compound, space group, case, functional, remark, result
"Tl-doped InP (F-43m, 3.1×10²⁰ cm⁻³, 1.56% of In sites substituted)", -, "periodic dopant array, charge state q = 0, cell fixed to the undoped r2SCAN+rVV10 lattice, no SOC", LAK on r2SCAN geometries, not checked against measurements, doping-induced valence band edge shift (aligned at the host cores) 0.009 eV; VBM spectral weight 100 %; thallium character of the valence band edge 0.6 %; dopant-induced CB edge shift (host-core reference) -0.035 eV; CBM spectral weight 97 %; Tl contribution to the conduction band minimum 3.0 %
"Hg-doped InAs (F-43m, 6.25% of In sites substituted, 1.1×10²¹ cm⁻³)", -, "periodic dopant array, charge state q = 0, cell fixed to the undoped r2SCAN+rVV10 lattice, no SOC", TASK on r2SCAN geometries, the same calculation in HSE06 missed its lab check, optical band gap widening of the undoped host with the same number of holes in the rigid-band model 0.574 eV; optical effective mass of the undoped host at the same hole concentration in the rigid-band approximation 0.484 m_e; rigid-band unscreened plasma energy of the pristine host at equal hole density 1.78 eV
"bare tetragonal SrTiO3(001), TiO2-ended", -, "ordered monolayer of the sulfonic acid C18H38O3S (R-SO3H → RSO3* + H*, R = octadecyl, H* on a surface anion), 2.2 molecules per square nanometre, with 2 in the computational cell", r2SCAN+rVV10 on rev-vdW-DF2 geometries, not checked against measurements, monolayer formation energy per molecule from the uncoated substrate and the vapor (negative values favorable) -4.26 eV
iPrOH adsorbed on bare Ni(111), -, "coverage 1.20 per nm², intact", r2SCAN+rVV10, -, "deformation energy of the surface 0.07 eV; adsorbate distortion energy 0.04 eV; interaction energy (E_int) of the distorted fragments, adsorbate and surface -1.01 eV; Ec^nl contribution to E_ads -0.35 eV"
the aqueous reaction NH2OH + GeH2(OH)(SiH3) → GeH2(OH)(ONH2) + SiH4, -, "undissociated molecules at 1 mol/L in pure water, no explicit solvent", ωB97M-V/SMD//B3LYP-D4, checked against only a few measurements, Gibbs free energy of reaction at 25 °C -27.3 kJ/mol; reaction electronic energy -23.7 kJ/mol
MgO, Fm-3m, "N on O's site next to interstitial H, charge -1, spin 1/2, about Cs symmetry, nucleus: O with 1 H at 1.91 Å and 6 Mg at 2.02 to 2.26 Å, 1.91 Å from the atom with the most spin, mean of 2 alike", r2SCAN on HSE06 geometries, this charge is never the stable one, spin density integrated over the atom's Voronoi cell 0.126 electrons
outward diffusion of O at the N-terminated ε-TaN(10-11) surface, -, "O coverage 1.2 nm⁻², lowest-energy subsurface site (depth ≤ 2.15 Å) → lowest-energy adsorption site", r2SCAN+rVV10 on rescaled rev-vdW-DF2 geometries, "not checked against measurements; metastable, as a structure with a displaced host atom lies lower", "energy barrier for the entire pathway, neglecting zero-point vibrational energy 0.14 eV"
Ga-Zn-O in the amorphous phase (Ga:Zn at. ratio 5:1), -, "O atom (bonded to 3 Ga at 1.87 to 1.94 Å), quenched, defect-free, sample ID 4", r2SCAN meta-GGA, such values missed their lab check; a learned potential made the glass, ¹⁷O quadrupole coupling C_Q (eQV_zz/h) 5.27 MHz; asymmetry parameter η of the electric field gradient tensor 0.53
TaAl3, I4/mmm, "D0₂₂-type, [1-10] shear on (110), only the resolved shear stress nonzero", DFT (PBEsol), past the first instability in r2SCAN, shear stress (true) at 17.5% applied shear strain 10.3 GPa; shear stress (true) at 19.2% applied shear strain 10.2 GPa; shear stress (true) at 21% applied shear strain 9.75 GPa
amorphous SiO2 on amorphous InGaZnO4 (model 2), -, Si atom (bonded to 4 O at 1.60 to 1.64 Å; 3.4 Å from the defect's centre; 1.2 Å into the amorphous SiO2 from the interface) at an O vacancy (charge 0; 2.9 Å into the amorphous SiO2 from the interface) in a stack, HSE06 hybrid DFT, one small model of the interface; includes a wider rearrangement of the stack; atoms move off their sites; the carrier is trapped on other atoms nearby, IAO partial charge on Si in the ground state 1.80 e
reconstructed a-Al2O3 surface with F, -, "recoil ejection of F from the surface, primary knock-on atom F, 1.58 Å deeper than the outermost atom, 2 F–Al bonds to the slab, directed along the normal toward vacuum, 1.11 nm² cell, 0 K", RPBE on r2SCAN geometries, not checked against measurements; a learned potential made the glass, rigid dissociation energy for loss of neutral F (no atoms relaxed) 7.07 eV
free-standing (-111) slab of monoclinic (P21/c) ZrO2 with 6 cation layers, -, "with 2 H2O taken up on each face, doped with 1 Al for Zr and 1 interstitial H per 44 Å² cell, dopants in the second cation layer", LDA on r2SCAN+rVV10 geometries, the same calculation in r2SCAN+rVV10 missed its lab check, energy of segregation from the centre of the film (negative if exothermic) -0.163 eV per Al
clean InSb(110), -, "neutral Si atom on In's site, 1.80 nm² cell", r2SCAN+rVV10, -, avg. Si-host bond length (top atomic layer) 2.59 angstrom; average silicon–host bond length (silicon in the second atomic layer) 2.65 angstrom; average Si–host bond length for Si in the third atomic layer 2.66 angstrom; mean length of the Si atom's bonds to the host in the fourth atomic layer 2.68 angstrom; average bond length between a Si atom in the sixth atomic layer and its host neighbors 2.69 angstrom
homogeneous gas reaction in which MoH2(O)Cl2 and BH3 swap ligands to yield MoH3(O)Cl and BH2Cl, -, -, PBE0-D3(BJ)//ωB97X-D3(BJ), not checked against measurements, enthalpy change from reactants to products at 298 K -12.2 kJ/mol
TiAl, P4/mmm, "randomly placed interstitial N atoms, concentration of 5.9 per 100 host sites, no thermal vibrations, isotropic average", PBEsol + Kubo-Greenwood, not checked against measurements, residual (zero-temperature) resistivity 50.6 μΩ cm; residual resistivity per unit defect concentration 8.6 μΩ cm per % of sites
CH3CH2O(ads) on Pt(111), -, -, rev-vdW-DF2, -, "d_min(O–Pt), adsorbate O to surface Pt 2.17 angstrom; internal C-H bond length of the adsorbate 1.10 angstrom; carbon–carbon bond length in the adsorbate 1.51 angstrom; internal C-O bond length of the adsorbate 1.46 angstrom"
diamond cubic Si, -, "I_Si defect, q = +2, spin S = 1/2", r2SCAN meta-GGA, -, I displacement from the ideal lattice site 0.01 angstrom
W, Im-3m, "Hf on W's site at the ⟨100⟩ edge dislocation, dislocation with b = ⟨100⟩ lying along ⟨011⟩ in the (011) slip plane, defect–image distance 8.9 Å along the line", r2SCAN on PBEsol geometries, this method missed its lab check, binding energy to the dislocation (positive = attractive) 1.22 eV
Ru, P63/mmc, "Cu-S pair (Cu on Ru's site and S on Ru's site), 96-site supercell", PBEsol on rescaled r2SCAN geometries, "not checked against measurements; only an order of magnitude, with no vibrational entropy", log10 of the equilibrium association constant K = [XY]/([X][Y]) in dilute solution at 100 °C (pair and free-solute concentrations per host atom) 5.6; log10 of the equilibrium association constant K = [XY]/([X][Y]) in dilute solution at 400 °C (pair and free-solute concentrations per host atom) 3.3
cubic Y2O3, -, "H_i–Va_O center, C1-symmetric defect with net charge +1", RPBE at r2SCAN's lattice, the H fills the vacancy, average H–Y bond length over 3 bonds to the defect H 2.362 angstrom
N on Si's site with added H near the interface of pseudomorphic Si0.75Ge0.25 on Si(001), -, "Si side of interface 1, d = 7.2 Å", HSE06 hybrid DFT, one site in one model; not checked against measurements, "ΔE_rxn for passivation at EF = (EC + EV)/2 of Si0.75Ge0.25 (molecular H2 reservoir, negative = exothermic) -0.65 eV"
the transition state of the gas-phase protolysis RuCp2 + CH3SH → Ru(CH3S)Cp + CpH, -, singlet path, ωB97X-D3(BJ), -, length of the Ru-C bond being cleaved 2.13 angstrom; breaking-bond Ru-C MBO 1.40; length of the H-S bond being cleaved 1.63 angstrom; breaking-bond H-S MBO 0.46; Ru-S distance (forming bond) 2.34 angstrom; Mayer bond order between the bond-forming Ru and S atoms 0.75
reaction N2H4* → 2 NH2* on Rh(111) precovered with 1.3 hfac per nm², -, "1.57 nm² cell, hfac: hexafluoroacetylacetonate", r2SCAN+rVV10//rev-vdW-DF2, the same calculation in rev-vdW-DF2 missed its lab check on clean surfaces' barriers; any barrier to entering the layer is left out; the slab's lower magnetic state isn't used, ETS − E(gas-phase reactant) -1.66 eV
cuprite (Cu2O), -, "N_O–Cl_O center, ground-state structure at each charge state q", DD-r2SCAN, not checked against measurements, "relaxation volume in charge state +1 with the Fermi level at the valence band maximum 12.5 Å^3; V_rel (q = +1, EF = CBM) 15.8 Å^3"
"Zn ad-cluster of 4 atoms on a freestanding MoS2 sheet one layer thick, lacking one in 16 of its top S atoms", -, "most stable cluster geometry obtained, surface reaction not included", r2SCAN+rVV10, this method missed its lab check, E_form per atom (vs. bulk metal) 0.73 eV; Eb/n relative to isolated gas-phase atoms (positive = bound) 0.95 eV
gaseous Rh(CH3)3F3, -, -, r2SCAN-D4//ωB97X-D3(BJ), "a species has a lower, rearranged form", energy of the quartet relative to the doublet 76.7 kJ/mol
In-Zn-O in the amorphous phase (In:Zn at. ratio 1:3), -, O atom (of those within 4 Å) whose 1s level changes most at an O vacancy holding one H (charge -1; with two electrons trapped on metals), HSE06 ΔSCF on r2SCAN geometries, "not checked against measurements; a learned potential made the glass; without the cell's charged background, about 0.2 eV higher per unit of positive charge; most sites may ionize in a larger cell; some sites aren't minima in HSE06; some sites include a lasting rearrangement of the glass; most sites are probably less stable than at charge +1", "avg. ΔBE(O 1s) (27 sites, vs. mean O BE of the defect-free film) -0.56 eV; O 1s chemical shift with respect to the average O 1s binding energy in the defect-free film, lowest of 27 sites -1.73 eV; O 1s BE shift vs. the defect-free film's O mean (highest of 27 sites) 0.81 eV; ΔEB(O 1s) averaged over the 3 sites with a first coordination shell of 2 In and 2 Zn, measured from the mean O value in the film without defects -0.42 eV; ΔEB(O 1s) averaged over the 6 sites with a first coordination shell of 1 In and 2 Zn, measured from the mean O value in the film without defects -1.15 eV; ΔEB(O 1s) averaged over the 3 sites with a first coordination shell of 1 In and 3 Zn, measured from the mean O value in the film without defects 0.03 eV"
Fd-3m silicon host with manganese impurities at 3.12% occupancy of the Si site (1.5×10²¹ cm⁻³), -, "regularly spaced neutral dopants, constrained to the pristine r2SCAN cell, no SO coupling", HSE06 on r2SCAN geometries, not checked against measurements; its carriers are neither clearly free nor bound; the valence band edge is ill-defined, "calculated ⟨E⟩ − Ev of the majority-spin impurity band in the bandgap 0.48 eV; calculated bottom of the majority-spin impurity band in the band gap, measured from the valence band maximum 0.01 eV; calculated energy from the top of the valence band to the top of the majority-spin impurity band within the bandgap 1.07 eV; filling fraction of the dopant-induced majority-spin band in the gap 33 %; Mn contribution to the majority-spin impurity band in the band gap 23 %; weight of the majority-spin in-gap impurity band on the neighbors of Mn 33 %"
amorphous In-Zn oxide (In:Zn = 1:2), -, "O atom (bonded to 1 In and 3 Zn; 2.49 Å from the defect) at interstitial H (charge -1; as a hydroxyl; nearest metals Zn at 2.4 Å, Zn at 2.4 Å, Zn at 2.4 Å, Zn at 2.4 Å and In at 2.5 Å)", r2SCAN meta-GGA, "not checked against measurements; a learned potential made the glass; it may ionize in a larger cell; metals trap two of the electrons, and in HSE06 such forms are almost never as stable as charge +1; without the cell's charged background, about 0.2 eV higher per unit of positive charge; with the core hole its sign may differ", "initial-state oxygen 1s core-electron binding energy minus its mean value in the film without defects -0.28 eV; O 1s BE shift (initial state only, same atom, defective minus pristine) -0.10 eV"
an α-In2Se3-type monolayer of Ga2SeTe2 (Se-Ga-Te-Ga-Te from the bottom), -, "the polar form is the one with its fourfold metal below, in a form with one fourfold metal, as in the polar form, but sheared, on its own relaxed lattice", r2SCAN+rVV10, "not checked against measurements; rough, as the gap is nearly or fully closed; the gap closes away from the polar form, so it's sensitive to the k-mesh; the polar form is unstable", energy difference ΔE with respect to the polar phase -12.53 meV per 5-atom cell
oxidation of the Ge–Si bond in SiGe (modeled by the cluster Ge(SiH3)2(OH)-SiH3) by H2O2 combined with HF in aqueous solution, -, "3 extra waters included explicitly, relative to the preassociated etchant at 1 M, multistep oxidation path", PBE0-D3(BJ)/SMD//B3LYP-D4, this method missed its lab check; ωB97M-V's barriers for Ge and SiGe are far above those from measured etch rates, "free energy of activation ΔG_act (25 °C, max. rise from reactants or any prior minimum) 78.2 kJ/mol; lg(k/s⁻¹) per bond from Eyring theory at 25 °C and c(preassociated etchant) = 1 mol/L -0.9"
ordered AlSb0.125As0.875, F-43m, "Hf_Al defect, ordered alloy, 16e Wyckoff site, 4-fold As coordination, average bond length 2.48 Å, defect-favouring growth limit, μ_Hf = -1.23 eV and μ_Al = -0.18 eV referenced to the pure elements", r2SCAN with HSE06 band edges + a polaron self-interaction correction, not checked against measurements, "formation energy (charge 0, Fermi level at VBM) 2.24 eV"